Calculated properties

Cd2Zn4S5Se (space group R3m) | LDA+U | cell volume per atom: 20.3 A^3/atom